DFT results

Li3Au5 (#65) | r²SCAN | dNN(Li–Au) 2.62 Å | Au–Au nearest-neighbor distance 2.75 Å
CsKAuF6 (#8) | r²SCAN | dNN(Au–F) 1.94 Å | dNN(K–F) 2.78 Å | dNN(Cs–F) 2.92 Å